DFT results

We ran r²SCAN on Mo4NbSc in No. 216 (remark: metallic, and in good metals electrons carry most of the heat) and found that its bulk over shear modulus is 2.96, its longitudinal sound speed is 5.93 km/s, its transverse sound speed is 2.86 km/s, its mean sound speed is 3.22 km/s, its Debye temperature is 369 K and its minimum lattice thermal conductivity is 0.96 W/(m K).
When BaSrMgS3 in Pnma is calculated with r2SCAN+rVV10, the electrons per atom (filled shells, Ba 5p) is 6.0, the band centre from the valence band top (filled shells, Ba 5p) is -11.75 eV, the electrons per atom (filled shells, S 3p) is 5.5 and the band centre from the valence band top (filled shells, S 3p) is -1.31 eV.
We ran r²SCAN on Ag4PtPd in No. 47 and found that its absorption of a small sphere in water (400 to 700 nm) is 23 μm²/μm³ and its absorption of a small sphere in water (700 to 1350 nm) is 5.9 μm²/μm³.
When Co2FeSc in No. 166 is calculated with r²SCAN, the magnetisation is 1.04 T and the spin polarisation at Fermi level is -55 %.
When ordered CsGaTe0.5S1.5 in No. 8 is calculated with r2SCAN+rVV10, the electron mass (at 9° from c) is 0.53 m_e, the electron mass (along b) is 1.2 m_e and the electron mass (at 9° from the normal to the bc plane) is 1.4 m_e.
We ran r²SCAN on Zn5Cu7Sr in No. 44 and found that its nearest neighbours (Zn–Zn) is 2.42 Å, its nearest neighbours (Cu–Cu) is 2.48 Å, its nearest neighbours (Cu–Zn) is 2.49 Å and its nearest neighbours (Sr–Cu) is 3.12 Å.
We ran r²SCAN on Al2InSc5 in No. 140 and found that its resistivity times mean free path along worst axis is 36.0 ×10⁻¹⁶ Ω m² and its spin polarisation of current is 16 %.
We ran r²SCAN on RuTlTeO6 in No. 149 and found that its net moment is 0.00 μB per atom.
When C5H11N in No. 14 is calculated with r2SCAN+rVV10, the energy of formation is -0.16 eV per atom.
We ran HSE on Ca5Ga6O14 in Cmc21 and found that its calculated least direct gap is 4.91 eV and its calculated band gap with spin-orbit coupling is 4.91 eV.
We ran r²SCAN on PdRuSc2C in No. 123 and found that its field gradient Vzz (C) is -2.67 ×10²¹ V/m² and its field gradient's asymmetry (C) is 0.00.
We ran HSE on NiCu2F8 in No. 14 and found that its calculated band gap is 2.22 eV.
When Ni4Ti3As4 in No. 121 is calculated with r2SCAN + spin-orbit coupling, the r2SCAN gap with the coupling is 0.86 eV.
When TaHf4C5 in No. 166 is calculated with r²SCAN, the elastic constant (C11) is 540 GPa, the elastic constant (C12) is 123 GPa, the elastic constant (C13) is 130 GPa, the elastic constant (C33) is 530 GPa, the elastic constant (C44) is 215 GPa and the elastic constant (C14) is 12.3 GPa.
We ran r2SCAN shifted to the HSE06 gap on NpKRb2O5 in No. 71 and found that its refractive index at 589 nm (along a) is 1.88, its refractive index at 589 nm (along b) is 1.88 and its refractive index at 589 nm (along c) is 1.90.
When the 119Sn Mössbauer effect in SnSr2O4 in No. 138 is calculated with r²SCAN, the isomer shift against CaSnO3 or SnO2 (Sn) is 0.11 mm/s, the quadrupole splitting (Sn) is 0.65 mm/s, the field gradient Vzz (Sn) is -7.74 ×10²¹ V/m² and the field gradient's asymmetry (Sn) is 0.21.